ZrTa3Ga2 [Fmm2], Sn substituting for Ta (next to 4 Ga, 8 Ta and 3 Zr), 1 in 18 by r2SCAN meta-GGA → substitution energy E_sub 1.11 eV
Si₃C [P6̄m2], N replacing C, 1-in-8 replacement by SevenNet-l3i5 (machine-learned potential) → substitution energy E_sub 0.11 eV
ordered Mg₀.₂Zn₀.₈S₀.₆Te₀.₄ [R3m] by rev-vdW-DF2 (remark: doubtful: the gap is so narrow that the bands may be inverted) → electron band mass 0.12 m_0
Ca₂Cu₄PtGe₃ [C222], As replacing Ge (4-fold site), 1-in-9 replacement by DFT (PBEsol) → substitution energy E_sub -0.06 eV
Pd₂AsSe (001) [P2₁/c], 5.7 Å thick film by HSE06 hybrid DFT → theoretical Eg 0.00 eV
SnSi₄C₃Ge₂ [Imm2] by optB88-vdW → density of electronic states g(E) within roughly 0.2 eV on either side of the Fermi level 0.158 states/eV per atom
B11 TiAu [P4/nmm], Pd replacing Ti, 1-in-16 replacement by PET-OMAD-S (machine-learned potential) → substitution energy E_sub 0.70 eV
InGaAlTe₄ [I4̄] by r2SCAN meta-GGA (remark: doubtful: it relaxed to a cell whose proportions differ from the given one's by over 8%) → atomic volume 34.6 Å³/atom